DFT results

| crystal | case | functional | remark | result |
|---|---|---|---|---|
| I-42m Cu2CdSiTe4(001)/P3_121 Te(10-10) heterointerface | - | r2SCAN+rVV10 with HSE06 band edges | - | VBO (film relative to the substrate) 0.15 eV; CBO (film relative to the substrate) 0.87 eV |
| the interface of ErAs(001) on GaAs(001), ending in As | - | HSE06 | an idealized interface; the same calculation in r2SCAN failed its lab check on Si and Ge | Schottky barrier height for electrons 1.33 eV; p-type Schottky barrier height 0.02 eV |
| substitutional Te impurity (Ge or Si site) at the Ge-on-Si(001) interface | 1.69×10¹⁴ per cm² | HSE06 | - | relative energy E_rel on an interior Si lattice site (main interface site taken as zero) -0.01 eV; energy for Si-site substitution in the third atomic layer of Si with respect to the main interfacial site 0.00 eV; energy at the substitutional site in the second Si atomic layer relative to the main interface site 0.02 eV; relative energy E_rel on an interior Ge lattice site (main interface site taken as zero) 0.09 eV |
| I4/mmm Y2BiO2(001)/R-3m MgB9N(0001) stack | - | r2SCAN+rVV10 | - | minimum distance across the interface d_min 2.64 Å; interface dipole Δ -0.18 eV |
| Pbcn Mo2C(010) on P63/mmc Na3Sb(10-10) | - | r2SCAN+rVV10 | this method failed a lab check: work of separation | work of separation per unit area 1.32 J/m² |
| C2/m HgCdO2(100) on P63mc CdSe(10-10) | - | r2SCAN+rVV10 | - | work of separation per unit area 0.54 J/m²; minimum distance across the interface d_min 2.28 Å; interface dipole Δ -0.61 eV |
| P42/mbc PdSe(100) on R-3m La2GeI2(0001) | - | r2SCAN+rVV10 with HSE06 band edges | - | VBO (film relative to the substrate) -0.28 eV; CBO (film relative to the substrate) -0.01 eV |
| P6_3/mcm Ti5Si3(10-10)/I23 Bi12SiO20(110) interface | - | r2SCAN+rVV10 with HSE06 band edges | this method failed a lab check: a barrier's change between two metals on one substrate | E_F − E_v at the interface 1.27 eV |
| interface between Tl3Nb and amorphous ZrO2 | - | r2SCAN with HSE06 band edges | a learned potential made the glass; doubtful | E_F − E_v at the interface 3.941 eV |
| Sr/diamond(110) contact | - | r²SCAN | - | γ_int 3.68 J/m² |
| Fm-3m CrN(100)/I-42d CuInTe2(103) heterointerface | - | r2SCAN+rVV10 with HSE06 band edges | - | VBO (film relative to the substrate) -0.72 eV; CBO (film relative to the substrate) 0.07 eV |
| interface between largely disordered Cd3Hf and amorphous HfO2, with 4.5 interfacial O atoms per nm² | - | r²SCAN | a learned potential made the glass; this method failed its lab check | Φ_m,eff 4.003 eV |